DFT results

Compound	Symmetry	Method	Reflectance (450 nm) [%]	Reflectance (550 nm) [%]	Reflectance (633 nm) [%]	Reflectance (650 nm) [%]
AlZnCuPd	P4mm	r2SCAN meta-GGA	38	74	81	81
IrRh6Ti	Fm-3m	r2SCAN meta-GGA	72	73	78	77
Zn8Ag4La	I4/mmm	r2SCAN meta-GGA	59	73	70	71
Ca3HfTa3N8	R-3m	r2SCAN meta-GGA	34	24	19	18
Ir5NbTa4	P4/mmm	r2SCAN meta-GGA	57	51	44	43
Sc2Hf2N3	C2/m	r2SCAN meta-GGA	50	55	52	51
Al2Ca	Imma	r2SCAN meta-GGA	63	62	57	57
Pd8SbSe2	C2/m	r2SCAN meta-GGA	50	55	60	61
Cu3Ba2As4	Ibam	r2SCAN meta-GGA	42	43	41	40
AlAu5Sc4	P4/mmm	r2SCAN meta-GGA	37	48	59	61
Mg7Sc6	R-3m	r2SCAN meta-GGA	45	52	56	56
VNi	Pmma	r2SCAN meta-GGA	59	61	58	58
Ti3PS3	I4_132	r2SCAN meta-GGA	30	40	39	39
Mg2CaSr3	P4/mmm	r2SCAN meta-GGA	56	48	57	61
Ru2NiHfB	P4/mmm	r2SCAN meta-GGA	49	52	49	49
RhRuHfSc	F-43m	r2SCAN meta-GGA	38	45	49	52